## La2O2S (0001)/Ca4As2O (101) junction
r2SCAN+rVV10 with HSE06 band edges results
valence offset (film less substrate): -2.10 eV
conduction offset (film less substrate): 0.12 eV

## Ca2Si (001)/Ta2O5 (100) junction
r2SCAN+rVV10 with HSE06 band edges results
valence offset (film less substrate): 4.11 eV
conduction offset (film less substrate): 0.10 eV